## Mo3Ti2, (100)-oriented film, approx. thickness: 13 Å, orientation: {211} (parent cubic basis)
RPBE results
calculated VBM–CBM gap: 0.0 eV

## In4CdZnO8 (space group F-43m, no. 216)
GGA-PBEsol results
E_f: -1.6 eV per atom

## Ti2ZrSSe5 (space group P3m1), neutral Se interstitial, 36-atom cell, from the pure elements
PET-OMat-S (machine-learned potential) results
remark: doubtful: it includes the strain energy of another functional's geometry
energy of formation: 2.4 eV

## wurtzite BeTe
r²SCAN results
remark: doubtful: it includes the strain energy of another functional's geometry
E_f: -0.5 eV per atom

## MoTaAs2I2 (space group Cm, no. 8), nanosheet, thickness 1 layer
PBE+D3(BJ) results
E_f: 0.0 eV per atom

## Al6GaInN8 (space group Pm, no. 6), neutral N-site vacancy (V(N)) (site 4 of 8), 32-site supercell, all Δμ = 0 relative to the elemental phases
GGA-PBE results
remark: doubtful: it includes the strain energy of another functional's geometry
energy of formation: 4.0 eV

## C54 TiSi2(100) surface (space group Fddd, no. 70), t_film = 6.0 Å
GGA-PBE results
average DOS within approximately ±0.2 eV of the Fermi level: 0.720 states/eV per atom

## CoCdF4(010) surface (space group Cmmm, no. 65), t_film = 6.9 Å
GGA-PBEsol results
ionization energy: 5.5 eV

## MoGeSi (space group I4mm, no. 107)
DFT-LDA results
remark: without LO-TO splitting
highest phonon wavenumber at q = 0 (without LO–TO splitting): 367 cm⁻¹

## SiSn(100) surface (space group Imm2, no. 44), 4.2 Å thick hydrogen-passivated film
GGA-PBEsol results
centre-to-centre vertical distance between the film's highest and lowest atoms other than hydrogen: 2.417 Å
shortest distance between non-H atoms: 2.334 Å

## Li4PCl(11-20) surface (space group R-3m, no. 166), t_film = 6.3 Å
GGA-PBEsol results
ionization energy: 4.0 eV

## HfZrS2Se2 (space group C2/m), sheet, 2 layers
PBE+D3(BJ) results
E_vac − E_CBM: 5.3 eV